Simulation summary

HgPSe3 [C2/c, monoclinic] by PBE+D3(BJ) => ΔHf -0.11 eV/atom